Relaxed structures from a DFT study of Al(CH3)2 adsorbed on Al/Ni-terminated NiAl(110) precovered with 22.4 Ni per nm²

They can include metastable forms and reference structures, such as a clean host or a free molecule. Learned potentials proposed many of the starting structures, and made any amorphous part.

A slab (Al33C2H6Ni53), relaxed in rev-vdW-DF2 with the first 32 atoms held:
94
Lattice="9.9787 0 0 -3.3262 9.408 0 0 0 25" pbc="T T F"
Ni 0 0 6
Al 2.495 0 6
Ni 4.989 0 6
Al 7.484 0 6
Al -0.832 2.352 6
Ni 1.663 2.352 6
Al 4.158 2.352 6
Ni 6.652 2.352 6
Ni -1.663 4.704 6
Al 0.832 4.704 6
Ni 3.326 4.704 6
Al 5.821 4.704 6
Al -2.495 7.056 6
Ni 0 7.056 6
Al 2.495 7.056 6
Ni 4.989 7.056 6
Al 0.832 1.176 8.037
Ni 3.326 1.176 8.037
Al 5.821 1.176 8.037
Ni 8.316 1.176 8.037
Ni 0 3.528 8.037
Al 2.495 3.528 8.037
Ni 4.989 3.528 8.037
Al 7.484 3.528 8.037
Al -0.832 5.88 8.037
Ni 1.663 5.88 8.037
Al 4.158 5.88 8.037
Ni 6.653 5.88 8.037
Ni -1.663 8.232 8.037
Al 0.832 8.232 8.037
Ni 3.326 8.232 8.037
Al 5.821 8.232 8.037
Ni 0.003 0 9.986
Al 4.159 2.392 10.009
Ni 6.652 2.356 9.997
Al 5.787 4.691 10.006
Al -2.46 7.065 10.015
Al -0.833 9.372 10.014
Al 7.497 0.022 10.069
Al 9.132 2.332 10.071
Ni 1.684 2.408 10.074
Ni -1.623 4.731 10.086
Al 0.846 4.728 10.114
Al 2.475 7.032 10.098
Ni 4.945 7.018 10.071
Ni 1.642 9.364 10.08
Ni 3.317 4.715 10.253
Ni 0.006 7.052 10.252
Ni 3.328 1.188 11.837
Ni 6.643 5.866 11.839
Al 5.833 8.211 11.944
Al 0.85 1.184 11.954
Al 5.81 1.19 11.977
Ni -0.024 3.503 12.005
Ni 4.997 3.533 12.016
Al 7.472 3.527 11.986
Ni -1.669 8.236 12.028
Ni 3.318 8.255 11.98
Ni 1.67 5.887 12.142
Ni 8.318 1.163 12.431
Al 2.503 3.483 12.47
Al -0.896 5.869 12.453
Al 4.217 5.905 12.498
Al 0.815 8.301 12.466
Ni -3.152 9.282 13.83
Ni 2.296 0.716 13.945
Ni 6.466 2.473 13.896
Ni 4.338 1.642 13.961
Ni 6.548 4.758 13.96
Ni 6.723 6.988 13.977
Ni 4.751 8.312 14.029
Ni 6.237 0.243 14.088
Ni 0.389 2.105 14.084
Ni 8.5 3.404 14.104
Ni 0.584 4.373 14.159
Ni 2.695 7.388 14.164
Ni 2.663 5.17 14.339
Ni 0.612 6.605 14.301
Ni 4.519 3.862 14.364
Ni -1.245 7.921 14.432
Ni 2.44 2.896 14.807
Ni -1.43 5.617 14.794
Ni 0.854 8.868 14.81
Ni 8.332 1.116 14.94
Ni 4.726 6.146 14.867
Al 6.077 8.569 16.02
C 8.337 0.961 16.936
H 7.7 1.864 16.885
H 7.75 0.209 17.49
H 9.24 1.228 17.507
H 7.274 6.852 17.495
C 6.806 7.829 17.682
H -2.402 8.505 18.088
H 6.026 7.704 18.45

A slab (Al33C2H6Ni53, net moment 6.5 μB), relaxed in rev-vdW-DF2 with the first 32 atoms held:
94
Lattice="9.9787 0 0 -3.3262 9.408 0 0 0 25" pbc="T T F"
Ni 0 0 6
Al 2.495 0 6
Ni 4.989 0 6
Al 7.484 0 6
Al -0.832 2.352 6
Ni 1.663 2.352 6
Al 4.158 2.352 6
Ni 6.652 2.352 6
Ni -1.663 4.704 6
Al 0.832 4.704 6
Ni 3.326 4.704 6
Al 5.821 4.704 6
Al -2.495 7.056 6
Ni 0 7.056 6
Al 2.495 7.056 6
Ni 4.989 7.056 6
Al 0.832 1.176 8.037
Ni 3.326 1.176 8.037
Al 5.821 1.176 8.037
Ni 8.316 1.176 8.037
Ni 0 3.528 8.037
Al 2.495 3.528 8.037
Ni 4.989 3.528 8.037
Al 7.484 3.528 8.037
Al -0.832 5.88 8.037
Ni 1.663 5.88 8.037
Al 4.158 5.88 8.037
Ni 6.653 5.88 8.037
Ni -1.663 8.232 8.037
Al 0.832 8.232 8.037
Ni 3.326 8.232 8.037
Al 5.821 8.232 8.037
Ni 6.655 2.347 9.998
Al 4.172 2.418 10.049
Ni 3.278 4.748 10.03
Ni 5.029 0.045 10.087
Al 7.547 0.026 10.081
Ni 1.656 2.335 10.065
Al 9.144 2.281 10.074
Al 0.781 4.702 10.063
Al 5.767 4.67 10.052
Ni 8.29 4.658 10.084
Ni 0.005 7.05 10.108
Al 7.501 7.005 10.05
Al 2.478 7.109 10.066
Ni 4.996 7.067 10.058
Ni -3.271 9.37 10.081
Al -0.779 9.404 10.072
Ni 3.398 1.335 11.976
Ni -0.02 3.374 12.005
Al 7.456 3.447 12.046
Al 2.4 3.619 12.025
Ni 6.551 5.781 11.97
Ni 1.54 5.967 12.019
Al 4.056 5.96 12.033
Ni -1.543 8.097 11.986
Ni 3.44 8.316 12.028
Al 0.96 1.071 12.136
Al 5.87 1.23 12.064
Al 5.954 8.151 12.113
Ni 4.939 3.57 12.248
Ni 8.399 1.119 12.279
Al -0.958 5.66 12.312
Al 0.962 8.412 12.273
Ni 2.592 0.078 13.883
Ni 3.063 4.928 13.908
Ni 7.443 6.925 13.945
Ni 0.041 7.02 13.914
Ni 6.656 2.343 14.036
Ni 0.784 4.611 13.992
Ni 2.502 7.151 14
Ni 2.711 2.671 14.122
Ni 8.767 3.338 14.131
Ni 6.913 4.652 14.109
Ni 5.103 5.975 14.111
Ni -3.016 9.162 14.116
Ni 6.374 0.029 14.163
Ni 4.546 1.377 14.159
Ni 4.876 8.157 14.178
Ni 0.597 2.043 14.266
Ni 4.837 3.666 14.735
Ni 8.462 1.053 14.779
Ni -1.137 5.456 15.153
Ni 1.06 8.691 15.186
Ni -1.283 7.973 15.69
Al 1.985 0.932 16.056
H 2.909 3.092 17.13
H -2.593 7.658 17.384
C -2.029 8.614 17.396
C 2.42 2.184 17.515
H -2.797 9.382 17.607
H 1.505 2.497 18.043
H 3.095 1.706 18.244
H -1.3 8.607 18.22

A slab (Al33C2H6Ni53), relaxed in rev-vdW-DF2 with the first 32 atoms held:
94
Lattice="9.9787 0 0 -3.3262 9.408 0 0 0 25" pbc="T T F"
Ni 0 0 6
Al 2.495 0 6
Ni 4.989 0 6
Al 7.484 0 6
Al -0.832 2.352 6
Ni 1.663 2.352 6
Al 4.158 2.352 6
Ni 6.652 2.352 6
Ni -1.663 4.704 6
Al 0.832 4.704 6
Ni 3.326 4.704 6
Al 5.821 4.704 6
Al -2.495 7.056 6
Ni 0 7.056 6
Al 2.495 7.056 6
Ni 4.989 7.056 6
Al 0.832 1.176 8.037
Ni 3.326 1.176 8.037
Al 5.821 1.176 8.037
Ni 8.316 1.176 8.037
Ni 0 3.528 8.037
Al 2.495 3.528 8.037
Ni 4.989 3.528 8.037
Al 7.484 3.528 8.037
Al -0.832 5.88 8.037
Ni 1.663 5.88 8.037
Al 4.158 5.88 8.037
Ni 6.653 5.88 8.037
Ni -1.663 8.232 8.037
Al 0.832 8.232 8.037
Ni 3.326 8.232 8.037
Al 5.821 8.232 8.037
Ni 0.025 0.004 10.004
Al 7.524 0.057 9.969
Al -0.828 2.357 10.041
Al 4.154 2.375 10.006
Ni 6.648 2.377 10.004
Al 5.766 4.7 10.014
Al -2.472 7.061 10.007
Al -0.817 9.355 10.014
Ni 1.691 2.378 10.09
Ni -1.648 4.739 10.09
Al 0.825 4.694 10.075
Ni 4.93 7.022 10.081
Ni 1.651 9.341 10.081
Ni 3.295 4.702 10.275
Ni 0.009 7.026 10.275
Al 2.464 7.012 10.263
Ni 3.315 1.171 11.85
Ni 6.652 5.868 11.85
Ni 3.506 8.487 11.903
Al 0.85 1.136 12.003
Al 5.786 1.203 11.986
Ni -0.038 3.475 12.023
Ni 4.97 3.508 12.004
Al 7.44 3.532 12.003
Ni -1.675 8.207 12.004
Al 5.858 8.208 11.985
Ni 8.35 1.225 12.084
Ni 1.477 5.616 12.19
Al 2.498 3.412 12.557
Al -0.942 5.844 12.557
Al 4.29 5.813 12.581
Al 0.725 8.335 12.58
Ni 2.609 7.218 13.507
Ni 6.398 2.402 13.921
Ni -3.194 9.185 13.92
Ni 2.268 0.626 13.983
Ni 4.289 1.554 13.991
Ni 6.486 4.699 13.983
Ni 6.688 6.914 13.99
Ni 6.114 0.085 14.103
Ni 0.359 2.043 14.11
Ni 8.459 3.372 14.11
Ni 4.695 8.145 14.101
Ni 0.56 4.32 14.24
Ni 4.444 3.809 14.336
Ni -1.217 7.812 14.337
Ni 8.224 1.046 14.513
Ni 2.638 5.17 14.519
Ni 0.667 6.563 14.517
Ni 2.402 2.822 14.877
Ni -1.466 5.558 14.877
Ni 4.759 6.045 15.197
Ni 0.786 8.854 15.197
Al 2.774 7.452 15.82
H 5.098 6.033 17.081
C 4.19 6.686 17.148
H 0.648 9.152 17.083
C 1.571 8.52 17.15
H 4.547 7.616 17.618
H 2.323 9.168 17.628
H 3.517 6.15 17.837
H 1.292 7.7 17.832

A slab (Al33C2H6Ni53, net moment 5.1 μB), relaxed in rev-vdW-DF2 with the first 32 atoms held:
94
Lattice="9.9787 0 0 -3.3262 9.408 0 0 0 25" pbc="T T F"
Ni 0 0 6
Al 2.495 0 6
Ni 4.989 0 6
Al 7.484 0 6
Al -0.832 2.352 6
Ni 1.663 2.352 6
Al 4.158 2.352 6
Ni 6.652 2.352 6
Ni -1.663 4.704 6
Al 0.832 4.704 6
Ni 3.326 4.704 6
Al 5.821 4.704 6
Al -2.495 7.056 6
Ni 0 7.056 6
Al 2.495 7.056 6
Ni 4.989 7.056 6
Al 0.832 1.176 8.037
Ni 3.326 1.176 8.037
Al 5.821 1.176 8.037
Ni 8.316 1.176 8.037
Ni 0 3.528 8.037
Al 2.495 3.528 8.037
Ni 4.989 3.528 8.037
Al 7.484 3.528 8.037
Al -0.832 5.88 8.037
Ni 1.663 5.88 8.037
Al 4.158 5.88 8.037
Ni 6.653 5.88 8.037
Ni -1.663 8.232 8.037
Al 0.832 8.232 8.037
Ni 3.326 8.232 8.037
Al 5.821 8.232 8.037
Ni 0.002 0.018 10.021
Al 7.5 0.023 10.049
Al 4.168 2.361 10.02
Ni 6.669 2.36 10.021
Al 5.793 4.695 10.004
Al -2.49 7.069 10.02
Al -0.831 9.378 10.004
Al -0.825 2.362 10.079
Ni 1.697 2.398 10.088
Al 0.838 4.713 10.06
Ni -1.632 4.751 10.088
Al 2.475 7.028 10.105
Ni 4.937 7.022 10.087
Ni 1.648 9.348 10.087
Ni 3.312 4.691 10.197
Ni -0.007 7.038 10.196
Ni 3.358 1.113 11.867
Ni 6.581 5.889 11.867
Al 0.849 1.195 12.001
Al 5.815 1.173 12.013
Ni 5.028 3.513 11.976
Ni 0.04 3.585 12.033
Al 7.496 3.551 12.002
Al 5.819 8.226 12.012
Ni -1.69 8.264 11.976
Ni 3.361 8.281 11.981
Ni 1.611 5.804 12.055
Ni 8.326 1.191 12.168
Al 4.129 5.849 12.415
Al -1.012 5.873 12.447
Al 0.812 8.194 12.413
Al 2.547 3.356 12.451
Ni 6.537 2.501 13.894
Ni -3.148 9.35 13.893
Ni 2.328 0.699 13.985
Ni 4.399 1.567 14.022
Ni 6.536 4.78 13.986
Ni 6.662 7.022 14.021
Ni 2.649 7.275 14.038
Ni 6.255 0.206 14.137
Ni 0.549 2.304 14.101
Ni 8.641 3.639 14.102
Ni 4.761 8.319 14.136
Ni 2.45 4.94 14.237
Ni 0.512 6.307 14.232
Ni 4.476 3.821 14.269
Ni -1.217 7.846 14.269
Ni 8.386 1.276 14.617
Ni 4.582 6.078 14.763
Ni 0.876 8.697 14.762
Ni 2.562 2.775 15.102
Ni -1.564 5.694 15.103
Ni 0.523 4.266 15.513
Al 1.991 6.363 16.152
H -0.392 2.918 17.369
C 0.232 3.823 17.352
H 1.199 3.631 17.841
H -0.29 4.657 17.844
C 2.249 6.731 18.054
H 2.845 7.647 18.178
H 2.781 5.902 18.546
H 1.284 6.872 18.563

A slab (Al33C2H6Ni53), relaxed in rev-vdW-DF2 with the first 32 atoms held:
94
Lattice="9.9787 0 0 -3.3262 9.408 0 0 0 25" pbc="T T F"
Ni 0 0 6
Al 2.495 0 6
Ni 4.989 0 6
Al 7.484 0 6
Al -0.832 2.352 6
Ni 1.663 2.352 6
Al 4.158 2.352 6
Ni 6.652 2.352 6
Ni -1.663 4.704 6
Al 0.832 4.704 6
Ni 3.326 4.704 6
Al 5.821 4.704 6
Al -2.495 7.056 6
Ni 0 7.056 6
Al 2.495 7.056 6
Ni 4.989 7.056 6
Al 0.832 1.176 8.037
Ni 3.326 1.176 8.037
Al 5.821 1.176 8.037
Ni 8.316 1.176 8.037
Ni 0 3.528 8.037
Al 2.495 3.528 8.037
Ni 4.989 3.528 8.037
Al 7.484 3.528 8.037
Al -0.832 5.88 8.037
Ni 1.663 5.88 8.037
Al 4.158 5.88 8.037
Ni 6.653 5.88 8.037
Ni -1.663 8.232 8.037
Al 0.832 8.232 8.037
Ni 3.326 8.232 8.037
Al 5.821 8.232 8.037
Ni 0.008 0.001 9.983
Al 4.153 2.39 10.011
Ni 6.651 2.359 9.983
Al 5.789 4.693 10.008
Al -2.457 7.064 10.011
Al -0.831 9.374 10.008
Al 7.499 0.02 10.071
Al 9.131 2.329 10.073
Ni 1.676 2.402 10.089
Ni -1.62 4.733 10.089
Al 0.847 4.726 10.115
Al 2.479 7.034 10.104
Ni 4.947 7.02 10.079
Ni 1.644 9.356 10.079
Ni 3.317 4.714 10.251
Ni 0.013 7.051 10.251
Ni 3.317 1.175 11.841
Ni 6.655 5.87 11.841
Al 5.801 1.203 11.947
Al 5.854 8.222 11.945
Al 0.834 1.163 11.979
Ni -0.025 3.493 12.009
Ni 4.997 3.536 12.011
Al 7.471 3.526 11.979
Ni -1.658 8.242 12.011
Ni 3.339 8.251 11.993
Ni 1.673 5.894 12.14
Ni 8.299 1.153 12.468
Al 2.504 3.475 12.458
Al -0.885 5.871 12.458
Al 4.226 5.908 12.499
Al 0.835 8.305 12.499
Ni 6.454 2.47 13.873
Ni -3.148 9.26 13.873
Ni 2.296 0.704 13.963
Ni 4.334 1.625 13.96
Ni 6.552 4.751 13.963
Ni 6.74 6.979 13.959
Ni 4.801 8.301 14.049
Ni 6.227 0.238 14.053
Ni 0.371 2.084 14.101
Ni 8.494 3.396 14.101
Ni 0.585 4.355 14.159
Ni 2.669 5.159 14.314
Ni 0.649 6.587 14.315
Ni 2.727 7.384 14.261
Ni 4.518 3.849 14.354
Ni -1.203 7.894 14.354
Ni 2.435 2.885 14.797
Ni -1.418 5.609 14.797
Ni 4.738 6.126 14.866
Ni 0.87 8.861 14.866
Ni 8.278 1.122 14.959
Al 3.718 8.772 16.178
H 8.877 1.962 16.842
C 8.24 1.067 16.977
H 8.838 0.351 17.565
H 7.365 1.396 17.562
H 2.531 7.068 17.68
C 3.15 7.957 17.869
H 4.021 7.652 18.471
H 2.559 8.668 18.469
